Computed values

Crystal  Space group  Functional  Work function [eV]  measured
(0001)-oriented hexagonal Si3Ti5 surface  -  r2SCAN  3.18  Si3Ti5 (P63/mcm): work function = 3.71 eV
(112)-oriented Au3Y surface  I4/mmm, No. 139  r2SCAN  4.12  -